Calculated properties

| compound | symmetry | method | result |
|---|---|---|---|
| La2Rh2In | Immm | r²SCAN | La 5d partial density of states at the Fermi level per eV per La atom 0.66; La 4f partial density of states at the Fermi level per eV per La atom 0.078; Rh 4d partial density of states at the Fermi level per eV per Rh atom 0.46; In 5s partial density of states at the Fermi level per eV per In atom 0.048; In 5p partial density of states at the Fermi level per eV per In atom 0.67 |
| Ti2MnIr | P4/mmm | r²SCAN | Ti 3d partial density of states at the Fermi level per eV per Ti atom 0.17; Mn 3d partial density of states at the Fermi level per eV per Mn atom 0.18; Ir 5d partial density of states at the Fermi level per eV per Ir atom 0.059 |
| La2Mg2Ag9In | C222 | r²SCAN | La 5d partial density of states at the Fermi level per eV per La atom 1.20; La 4f partial density of states at the Fermi level per eV per La atom 0.14; Ag 4d partial density of states at the Fermi level per eV per Ag atom 0.045; In 5s partial density of states at the Fermi level per eV per In atom 0.074; In 5p partial density of states at the Fermi level per eV per In atom 0.63 |
| Co3PdPt4 | Cmmm | r²SCAN | Co 3d partial density of states at the Fermi level per eV per Co atom 0.74; Pd 4d partial density of states at the Fermi level per eV per Pd atom 0.49; Pt 5d partial density of states at the Fermi level per eV per Pt atom 0.39 |
| Hf4BiSbP2 | P-6m2 | r²SCAN | Hf 5d partial density of states at the Fermi level per eV per Hf atom 0.38; Bi 6s partial density of states at the Fermi level per eV per Bi atom 0.007; Bi 6p partial density of states at the Fermi level per eV per Bi atom 0.039; Sb 5s partial density of states at the Fermi level per eV per Sb atom 0.006; Sb 5p partial density of states at the Fermi level per eV per Sb atom 0.035; P 3p partial density of states at the Fermi level per eV per P atom 0.020 |
| Ba3Fe3N5 | P-1 | r²SCAN | Ba 5d partial density of states at the Fermi level per eV per Ba atom 0.070; Fe 3d partial density of states at the Fermi level per eV per Fe atom 0.31; N 2p partial density of states at the Fermi level per eV per N atom 0.17 |
| skutterudite LaPt4Ge12 | - | r²SCAN | La 5d partial density of states at the Fermi level per eV per La atom 0.47; La 4f partial density of states at the Fermi level per eV per La atom 0.25; Pt 5d partial density of states at the Fermi level per eV per Pt atom 0.17; Ge 4s partial density of states at the Fermi level per eV per Ge atom 0.043; Ge 4p partial density of states at the Fermi level per eV per Ge atom 0.64 |
| CuAg2In2 | C2/c | r²SCAN | Cu 3d partial density of states at the Fermi level per eV per Cu atom 0.063; Ag 4d partial density of states at the Fermi level per eV per Ag atom 0.034; In 5s partial density of states at the Fermi level per eV per In atom 0.082; In 5p partial density of states at the Fermi level per eV per In atom 0.29 |
| Ti5NbMn6 | Immm | r²SCAN | Ti 3d partial density of states at the Fermi level per eV per Ti atom 0.53; Nb 4d partial density of states at the Fermi level per eV per Nb atom 0.25; Mn 3d partial density of states at the Fermi level per eV per Mn atom 0.83 |
| SrPtSn2 | Immm | r²SCAN | Sr 4d partial density of states at the Fermi level per eV per Sr atom 0.36; Pt 5d partial density of states at the Fermi level per eV per Pt atom 0.20; Sn 5s partial density of states at the Fermi level per eV per Sn atom 0.033; Sn 5p partial density of states at the Fermi level per eV per Sn atom 0.35 |
| La2RuSn2 | C2/m | r²SCAN | La 5d partial density of states at the Fermi level per eV per La atom 0.81; La 4f partial density of states at the Fermi level per eV per La atom 0.072; Ru 4d partial density of states at the Fermi level per eV per Ru atom 0.79; Sn 5s partial density of states at the Fermi level per eV per Sn atom 0.027; Sn 5p partial density of states at the Fermi level per eV per Sn atom 0.31 |
| CaCoIn5 | P4/mmm | r²SCAN | Ca 3d partial density of states at the Fermi level per eV per Ca atom 0.27; Co 3d partial density of states at the Fermi level per eV per Co atom 0.78; In 5s partial density of states at the Fermi level per eV per In atom 0.046; In 5p partial density of states at the Fermi level per eV per In atom 0.21 |
| TiSnSb | Fddd | r²SCAN | Ti 3d partial density of states at the Fermi level per eV per Ti atom 0.89; Sn 5s partial density of states at the Fermi level per eV per Sn atom 0.013; Sn 5p partial density of states at the Fermi level per eV per Sn atom 0.30; Sb 5s partial density of states at the Fermi level per eV per Sb atom 0.013; Sb 5p partial density of states at the Fermi level per eV per Sb atom 0.28 |
| In3Ga5 | P4/mmm | r²SCAN | In 5s partial density of states at the Fermi level per eV per In atom 0.14; In 5p partial density of states at the Fermi level per eV per In atom 0.29; Ga 4s partial density of states at the Fermi level per eV per Ga atom 0.13; Ga 4p partial density of states at the Fermi level per eV per Ga atom 0.28 |
| Y11Al2Ge8 | I4/mmm | r²SCAN | Y 4d partial density of states at the Fermi level per eV per Y atom 0.51; Al 3p partial density of states at the Fermi level per eV per Al atom 0.30; Ge 4s partial density of states at the Fermi level per eV per Ge atom 0.008; Ge 4p partial density of states at the Fermi level per eV per Ge atom 0.12 |
| YTi3Bi4 | Fmmm | r²SCAN | Y 4d partial density of states at the Fermi level per eV per Y atom 0.45; Ti 3d partial density of states at the Fermi level per eV per Ti atom 0.65; Bi 6s partial density of states at the Fermi level per eV per Bi atom 0.008; Bi 6p partial density of states at the Fermi level per eV per Bi atom 0.10 |
| YSc2RhPd2Sn3 | Amm2 | r²SCAN | Y 4d partial density of states at the Fermi level per eV per Y atom 0.48; Sc 3d partial density of states at the Fermi level per eV per Sc atom 0.55; Rh 4d partial density of states at the Fermi level per eV per Rh atom 0.18; Pd 4d partial density of states at the Fermi level per eV per Pd atom 0.097; Sn 5s partial density of states at the Fermi level per eV per Sn atom 0.011; Sn 5p partial density of states at the Fermi level per eV per Sn atom 0.19 |
| EuFe4P12 | Im-3 | r²SCAN | Eu 5d partial density of states at the Fermi level per eV per Eu atom 0.054; Eu 4f partial density of states at the Fermi level per eV per Eu atom 0.46; Fe 3d partial density of states at the Fermi level per eV per Fe atom 0.56; P 3p partial density of states at the Fermi level per eV per P atom 0.072 |
| Mg3MnN4 | Pmn21 | r²SCAN | Mn 3d partial density of states at the Fermi level per eV per Mn atom 1.16; N 2p partial density of states at the Fermi level per eV per N atom 0.37 |
| Zr2GaAl3 | R-3m | r²SCAN | Zr 4d partial density of states at the Fermi level per eV per Zr atom 0.51; Ga 4s partial density of states at the Fermi level per eV per Ga atom 0.004; Ga 4p partial density of states at the Fermi level per eV per Ga atom 0.029; Al 3p partial density of states at the Fermi level per eV per Al atom 0.022 |
| CuHg2F8 | C2/m | r²SCAN | Cu 3d partial density of states at the Fermi level per eV per Cu atom 0.30; Hg 5d partial density of states at the Fermi level per eV per Hg atom 0.20; F 2p partial density of states at the Fermi level per eV per F atom 0.17 |
| Mg3Pd4Al7 | C2/m | r²SCAN | Pd 4d partial density of states at the Fermi level per eV per Pd atom 0.16; Al 3p partial density of states at the Fermi level per eV per Al atom 0.37 |
| La2Pt3CuSi4 | P-4m2 | r²SCAN | La 5d partial density of states at the Fermi level per eV per La atom 0.59; La 4f partial density of states at the Fermi level per eV per La atom 0.092; Pt 5d partial density of states at the Fermi level per eV per Pt atom 0.21; Cu 3d partial density of states at the Fermi level per eV per Cu atom 0.13; Si 3p partial density of states at the Fermi level per eV per Si atom 0.33 |
| TaW6Mo | P4/mmm | r²SCAN | Ta 5d partial density of states at the Fermi level per eV per Ta atom 0.26; W 5d partial density of states at the Fermi level per eV per W atom 0.28; Mo 4d partial density of states at the Fermi level per eV per Mo atom 0.29 |
| PtAsS | Pca21 | r²SCAN | Pt 5d partial density of states at the Fermi level per eV per Pt atom 0.53; As 4s partial density of states at the Fermi level per eV per As atom 0.11; As 4p partial density of states at the Fermi level per eV per As atom 0.24; S 3p partial density of states at the Fermi level per eV per S atom 0.33 |
| Y2RuIr | P4/mmm | r²SCAN | Y 4d partial density of states at the Fermi level per eV per Y atom 0.27; Ru 4d partial density of states at the Fermi level per eV per Ru atom 0.43; Ir 5d partial density of states at the Fermi level per eV per Ir atom 0.44 |
| Ba8Ag2Au3 | Cmmm | r²SCAN | Ba 5d partial density of states at the Fermi level per eV per Ba atom 1.00; Ag 4d partial density of states at the Fermi level per eV per Ag atom 0.026; Au 5d partial density of states at the Fermi level per eV per Au atom 0.045 |
| BaPd2Si2 | C2/m | r²SCAN | Ba 5d partial density of states at the Fermi level per eV per Ba atom 0.30; Pd 4d partial density of states at the Fermi level per eV per Pd atom 0.18; Si 3p partial density of states at the Fermi level per eV per Si atom 0.36 |
| Mg3Ag2In | P4/mmm | r²SCAN | Ag 4d partial density of states at the Fermi level per eV per Ag atom 0.027; In 5s partial density of states at the Fermi level per eV per In atom 0.12; In 5p partial density of states at the Fermi level per eV per In atom 0.42 |
| Sr2Au3Ga4Ge | P-4m2 | r²SCAN | Sr 4d partial density of states at the Fermi level per eV per Sr atom 0.44; Au 5d partial density of states at the Fermi level per eV per Au atom 0.099; Ga 4s partial density of states at the Fermi level per eV per Ga atom 0.074; Ga 4p partial density of states at the Fermi level per eV per Ga atom 0.45; Ge 4s partial density of states at the Fermi level per eV per Ge atom 0.097; Ge 4p partial density of states at the Fermi level per eV per Ge atom 0.33 |
| LaNiIr | C2/m | r²SCAN | La 5d partial density of states at the Fermi level per eV per La atom 0.37; La 4f partial density of states at the Fermi level per eV per La atom 0.041; Ni 3d partial density of states at the Fermi level per eV per Ni atom 0.30; Ir 5d partial density of states at the Fermi level per eV per Ir atom 0.42 |
| La6Pd2Al | Immm | r²SCAN | La 5d partial density of states at the Fermi level per eV per La atom 0.93; La 4f partial density of states at the Fermi level per eV per La atom 0.11; Pd 4d partial density of states at the Fermi level per eV per Pd atom 0.12; Al 3p partial density of states at the Fermi level per eV per Al atom 0.33 |